{"compound": "BaMg2Cu3", "space_group": "P4/mmm", "method": "r2SCAN+rVV10", "enthalpy of formation [eV/atom]": 0.10}